Computed values

At the rMS-RPBEl level, monoclinic Sr10Si10O (space group C2/m, #12) shows an electronic density of states near the Fermi level (within about 0.4 eV) of 0.282 states/eV per atom.
According to PBEsol, an orthorhombic CuAsTe3(100) slab (space group Cmc21, #36) (8.5 Å film) (remark: doubtful) has a work function Φ of 4.5 eV.